DFT results

- B2 RuSi, Si 2p XPS peak, reference: silicon, in space group 227: r²SCAN binding energy with respect to EF 100.20 eV, core-electron binding energy shift (ΔCEBE) 1.41 eV, initial-state CLS 1.69 eV, screening contribution to ΔEB -0.28 eV
- LaIr₂As₂ (P4/nmm), Ir 4f XPS peak, reference: iridium, in space group 225: r²SCAN binding energy with respect to EF 60.23 eV, core-electron binding energy shift (ΔCEBE) -0.57 eV, initial-state CLS -0.74 eV, screening contribution to ΔEB 0.17 eV
- Cr₃Rh (Pm-3n), Rh 3d XPS peak, reference: rhodium, in space group 225: r²SCAN binding energy with respect to EF 307.04 eV, core-electron binding energy shift (ΔCEBE) -0.16 eV, initial-state CLS -0.38 eV, screening contribution to ΔEB 0.22 eV
- L12 TiPd3 (Pm-3m), Pd 3d core level, reference: palladium, in space group 225: r²SCAN binding energy with respect to EF 336.77 eV, core-electron binding energy shift (ΔCEBE) 1.69 eV, initial-state CLS 1.16 eV, screening contribution to ΔEB 0.52 eV
- Fe₂AlB₂ MAB phase, Al 2p XPS peak, reference: aluminium, in space group 225: r²SCAN binding energy with respect to EF 72.76 eV, core-electron binding energy shift (ΔCEBE) 0.06 eV, initial-state CLS -0.51 eV, screening contribution to ΔEB 0.57 eV
- CaPd2P2 (I4/mmm), Ca 2p core level, reference: calcium, in space group 225: r²SCAN binding energy with respect to EF 345.52 eV, core-electron binding energy shift (ΔCEBE) -0.68 eV, initial-state CLS -1.25 eV, screening contribution to ΔEB 0.57 eV
- AlTi7N8 (Fm-3m), Ti 2p core level, reference: titanium, in space group 194: r²SCAN binding energy with respect to EF 454.71 eV, core-electron binding energy shift (ΔCEBE) 0.91 eV, initial-state CLS 1.02 eV, screening contribution to ΔEB -0.11 eV
- Sc₅Ge₃ (P6₃/mcm), Ge 3d XPS peak, reference: germanium, in space group 227: r²SCAN binding energy with respect to EF 28.20 eV, core-electron binding energy shift (ΔCEBE) -1.16 eV, initial-state CLS -0.99 eV, screening contribution to ΔEB -0.17 eV
- CuV2S4 (Fd-3m), S 2p3/2 core level: HSE06 binding energy with respect to EF 159.97 eV
- Ti₃VN₄ (Pm-3m), Ti 2p XPS peak, reference: titanium, in space group 194: r²SCAN binding energy with respect to EF 454.87 eV, core-electron binding energy shift (ΔCEBE) 1.07 eV, initial-state CLS 1.14 eV, screening contribution to ΔEB -0.07 eV
- D022 TiAl₃ (I4/mmm), Ti 2p XPS peak, reference: titanium, in space group 194: r²SCAN binding energy with respect to EF 453.48 eV, core-electron binding energy shift (ΔCEBE) -0.32 eV, initial-state CLS -0.36 eV, screening contribution to ΔEB 0.04 eV
- TbMo₆Se₈ (R-3), Mo 3d5/2 XPS peak: HSE06 binding energy with respect to EF 226.22 eV
- NbS (P-6m2), S 2p3/2 XPS peak: HSE06 binding energy with respect to EF 163.64 eV
- Li2Hg8In3 (Cmmm), Hg 4f core level, reference: mercury, in space group 166: r²SCAN binding energy with respect to EF 100.05 eV, core-electron binding energy shift (ΔCEBE) 0.15 eV, initial-state CLS 0.17 eV, screening contribution to ΔEB -0.02 eV
- Y2V2O7 (Fd-3m), Y 3d core level, reference: yttrium, in space group 194: r²SCAN binding energy with respect to EF 156.51 eV, core-electron binding energy shift (ΔCEBE) 0.71 eV, initial-state CLS -1.18 eV, screening contribution to ΔEB 1.89 eV
- Nb₅B₆ (Cmmm), B 1s XPS peak, reference: ZrB2, in space group 191: r²SCAN binding energy with respect to EF 188.07 eV, core-electron binding energy shift (ΔCEBE) 0.17 eV, initial-state CLS 0.33 eV, screening contribution to ΔEB -0.16 eV